formula; symmetry; case; method; remark; result
gaseous ClO2F; -; name: fluorodioxochlorine; CCSD(T)//ωB97X-D3(BJ); not checked against measurements; "vertical IE 12.94 eV; first adiabatic ionization energy (cation fragmented but still loosely held together) 12.34 eV; electron affinity (vertical) 0.12 eV; EA (adiabatic, highly elongated anion geometry) 2.26 eV; vertical detachment energy (VDE) of the highly stretched anion 4.02 eV"
bare cobalt(0001); -; "reaction Ru(tmm)(CO)3 → Ru(tmm)(CO)2* + CO* (Ru(tmm)(CO)3 = tricarbonyl(trimethylenemethane)ruthenium) at a full inhibitor layer of acetylacetone (enol) (bound by Hacac → C5H7O2* + ½ H2; 2.7 per nm²), less one molecule per cell,, 1.47 nm² cell, gas at 10 Pa"; transition-state theory on r²SCAN+rVV10; "not checked against measurements; a higher saddle may lie on the way; from a constrained structure, not a true saddle; the product can fall back, so it assumes a further step that takes 1 s; with estimated vibrations"; "log10 of the net rate per site in s⁻¹ at 150 °C, ignoring competing reactions -3.9; log10 of the net rate per site in s⁻¹ at 250 °C, ignoring competing reactions -3.4; log10 of the net rate per site in s⁻¹ at 350 °C, ignoring competing reactions -3.0"
alpha-quartz SiO2; P3221; vacancy of O next to a vacancy of Si, charge -2, atom: O with 1 Si at 1.54 Å, 1.8 Å from the defect; r²SCAN ΔSCF; such values missed their lab check; "ΔE_B(O 1s) relative to the perfect crystal -5.47 eV; initial-state O 1s binding-energy shift with respect to the pristine crystal -4.85 eV; final-state term of the O 1s CLS (referenced to the defect-free bulk) -0.62 eV"
the gas-phase reaction Si(CH3)3(N(CH3)2) + Si(OOH)(OSiH3)3 → Si(CH3)3(OOSi(OSiH3)3) + HN(CH3)2; -; "second reactant: a molecular model of a hydroperoxide; surface modeled: silica"; transition-state theory with Eckart tunneling on ωB97M-V//ωB97X-D3(BJ); "not checked against measurements; part of the path wasn't followed, so the barrier may be higher; overstated, as the saddle lies below the reactants"; "base-10 logarithm of the high-pressure-limit probability of reaction per collision at 100 °C -8.2; base-10 logarithm of the high-pressure-limit probability of reaction per collision at 200 °C -8.4; base-10 logarithm of the high-pressure-limit probability of reaction per collision at 300 °C -8.5; base-10 logarithm of the high-pressure-limit probability of reaction per collision at 400 °C -8.5"